## defect chalcopyrite mercury indium selenide, carriers: holes
a calculation of masses (PBEsol's bands fitted to HSE06's, with spin-orbit coupling) results
average hole effective mass (HSE06): 0.76 m₀
hole mass mh along the lowest-mass direction with the HSE06 hybrid functional: 0.69 m₀
HSE06 hole effective mass along the heaviest direction: 0.95 m₀
HSE06 density-of-states hole mass mdh: 0.59 m₀
assured DOS mass md* for holes from HSE06: 0.59 m₀
hole Fermi surface complexity factor (HSE06): 0.70

## β-magnesium arsenide [P-3m1], carriers: holes
a calculation of masses (PBEsol's bands fitted to HSE06's, with spin-orbit coupling) results
average hole effective mass (HSE06): 0.31 m₀
hole mass mh along the lowest-mass direction with the HSE06 hybrid functional: 0.13 m₀
HSE06 hole effective mass along the heaviest direction: 1.17 m₀
HSE06 density-of-states hole mass mdh: 0.50 m₀
assured DOS mass md* for holes from HSE06: 0.50 m₀
hole Fermi surface complexity factor (HSE06): 2.1

## hexagonal ordered W0.5Mo0.5Te2 [P-6m2]
HSE06 with spin-orbit coupling where it matters, averaged at 300 K results
average hole effective mass (HSE06): 0.61 m₀

## trigonal Tl4Sn3O8 [P-3m1], carriers: holes
HSE06 with spin-orbit coupling where it matters, averaged at 300 K results
average hole effective mass (HSE06): 2.73 m₀